According to hybrid DFT (HSE06), the neutral Ni vacancy (V_{Ni}) (site 1 of 2) in Fr2Ni3S4 (space group Fmmm) (36-atom cell) has a calculated max. energy gap near E_F of 1.126 eV, a calculated HOMO-LUMO energy gap ΔE_HL of 0.153 eV, a total magnetization of the cell of 2 μB and a largest local spin magnetic moment μ_spin of 0.231 μB.